Simulation summary

| compound | functional | remark | result |
|---|---|---|---|
| one Nb atom on suspended single-layer 1T-SnS$_{2}$ with a closest-spaced pair of V_S, one per face | rev-vdW-DF2 on r2SCAN+rVV10 geometries | the same calculation in r2SCAN+rVV10 missed its lab check | energy relative to the free atom (at the transition state for passing through) -5.93 eV; energy relative to an adatom on the pristine sheet (at the transition state for passing through) 0.20 eV |
| single Si atom on a freestanding h-BN monolayer with one B vacancy | RPBE-D3(0) on r2SCAN+rVV10 geometries | r2SCAN+rVV10 missed the one such barrier measured; partly strain, at r2SCAN+rVV10's lattice constant | energy relative to the free atom (at the transition state for passing through) -8.74 eV; energy relative to an adatom on the pristine sheet (at the transition state for passing through) -8.08 eV |
| one Hf atom on free-standing monolayer 1H-MoTe2 with O in place of one Te of the upper face | r2SCAN+rVV10 | this method missed its lab check; the top is a crossing of two electronic states; the atom pulls one of the sheet's from its place | energy relative to the free atom (at the transition state for passing through) -2.01 eV; energy relative to bulk Hf (at the transition state for passing through) 4.68 eV; energy relative to an adatom on the pristine sheet (at the transition state for passing through) 0.14 eV |
| Re adatom on free-standing O-doped 1H-WSe$_{2}$ monolayer (one upper-face Se replaced by O) | r2SCAN+rVV10 | this method missed its lab check | energy relative to the free atom (at the transition state for passing through) -1.27 eV; energy relative to bulk Re (at the transition state for passing through) 6.69 eV; energy relative to an adatom on the pristine sheet (at the transition state for passing through) -0.45 eV |